Simulation summary

AgSn₂ (Fm3̄m), +1.6% (111) biaxial strain, out-of-plane dimension fixed
functional: PET-OMAD-S (machine-learned potential)
remark: without LO-TO splitting
highest zone-center phonon frequency: 110 cm-1